Calculated properties

low-density a-InGaZnO4 model with ρ = 4.75 g·cm⁻³, O atom (bonded to 2 In and 1 Ga at 1.84 to 2.41 Å), quenched structure 2, no defects / r²SCAN (remark: such values missed their lab check; a learned potential made the glass) / ¹⁷O QCC (C_Q): -4.71 MHz / η_Q: 0.88
amorphous In-Ga-Zn oxide (In:Ga:Zn = 1:1:2), O atom (neighbours Ga at 1.82 Å (which has 4 O), Ga at 1.86 Å (4 O), Ga at 2.26 Å (6 O); 3.68 Å from the defect) at an O vacancy holding one H (charge +1; as H on metal; the missing O was bonded to 1 In and 2 Zn; nearest metals Zn at 1.8 Å, In at 2.0 Å, Zn at 2.8 Å, Zn at 2.9 Å and Zn at 3.0 Å) / HSE06 on r²SCAN geometries (remark: such values missed their lab check; a learned potential made the glass) / ¹⁷O QCC (C_Q): 5.63 MHz / η_Q: 0.55
amorphous In-Ga-Zn oxide (In:Ga:Zn = 2:1:1), O atom (bonded to 2 In, 1 Ga and 1 Zn at 1.91 to 2.24 Å), defect-free, quenched sample 1 / HSE06 on r²SCAN geometries (remark: such values missed their lab check; a learned potential made the glass) / ¹⁷O QCC (C_Q): 1.73 MHz
amorphous In-Ga-Zn oxide (In:Ga:Zn = 2:2:1), O atom (bonded to 2 In, 1 Ga and 1 Zn at 2.04 to 2.15 Å), defect-free, quenched sample 1 / HSE06 on r²SCAN geometries (remark: such values missed their lab check; a learned potential made the glass; the sign means little, as η is near 1) / ¹⁷O QCC (C_Q): 3.32 MHz
In-Ga-Zn oxide (amorphous, 3:1:2 metal atomic ratio), O atom (neighbours Zn at 2.04 Å (which has 4 O), In at 2.07 Å (6 O), In at 2.24 Å (5 O), In at 2.29 Å (5 O); 2.71 Å from the defect) at an O vacancy (charge 0; the missing O was bonded to 3 In; nearest metals In at 1.3 Å, In at 1.9 Å, In at 2.6 Å, In at 3.6 Å and Zn at 3.8 Å) / LAK on r²SCAN geometries (remark: such values missed their lab check; a learned potential made the glass) / ¹⁷O QCC (C_Q): -2.44 MHz / η_Q: 0.60
In-Ga-Zn oxide (amorphous, 1:3:2 metal atomic ratio), O atom (bonded to 2 Ga and 2 Zn; 3.83 Å from the defect) at an O vacancy (charge +2; the missing O was bonded to 2 In, 1 Ga and 1 Zn; nearest metals In at 2.1 Å, Ga at 2.2 Å, Zn at 2.5 Å, Zn at 3.6 Å and In at 3.6 Å) / LAK on r²SCAN geometries (remark: such values missed their lab check; a learned potential made the glass) / ¹⁷O QCC (C_Q): -3.01 MHz
amorphous In-Ga oxide (In:Ga = 3:1), O atom (bonded to 1 In and 2 Ga; 2.77 Å from the defect) at an O vacancy holding two H (charge 0; as two H on metals; the missing O was bonded to 2 In and 2 Ga; nearest metals Ga at 2.1 Å, In at 2.1 Å, Ga at 2.2 Å, In at 2.5 Å and Ga at 3.3 Å) / LAK on r²SCAN geometries (remark: such values missed their lab check; a learned potential made the glass) / ¹⁷O QCC (C_Q): 4.86 MHz
In-Ga-Zn oxide (amorphous, 4:2:3 metal atomic ratio), O atom (bonded to 1 In, 2 Ga and 1 Zn; to 1 In and 2 Ga without the defect; 3.91 Å from the defect) at interstitial H (charge +1; as a hydroxyl; nearest metals Zn at 2.5 Å, Zn at 2.7 Å, Zn at 2.8 Å, In at 2.9 Å and Ga at 3.6 Å) / HSE06 on r²SCAN geometries (remark: such values missed their lab check; a learned potential made the glass) / ¹⁷O QCC (C_Q): -4.84 MHz
In-Ga-Zn oxide (amorphous, 10:1:1 metal atomic ratio), O atom (bonded to 4 In; 3.21 Å from the defect) at an O vacancy (charge 0; the missing O was bonded to 3 In; nearest metals In at 1.9 Å, In at 2.0 Å, In at 2.3 Å, In at 3.5 Å and In at 3.8 Å) / r²SCAN (remark: such values missed their lab check; a learned potential made the glass; it may ionize in a larger cell) / ¹⁷O QCC (C_Q): 1.36 MHz / η_Q: 0.43
amorphous InZnO_x (In/Zn = 1/1), O atom (bonded to 3 In and 1 Zn; 3.20 Å from the defect) at interstitial H (charge +1; as a hydroxyl; nearest metals In at 2.3 Å, Zn at 2.5 Å, In at 2.6 Å, In at 2.6 Å and In at 2.9 Å) / HSE06 on r²SCAN geometries (remark: such values missed their lab check; a learned potential made the glass) / ¹⁷O QCC (C_Q): 2.64 MHz